Bi3MnO7 in #6; HSE06 hybrid DFT; computed VBM–CBM gap 1.23 eV
C13H10N2O in #4; HSE06 hybrid DFT; computed VBM–CBM gap 3.43 eV
C14H8N2 in #14; r2SCAN+rVV10; computed VBM–CBM gap 2.30 eV
BaLuAgTe3 in #63; r2SCAN+rVV10; computed VBM–CBM gap 0.99 eV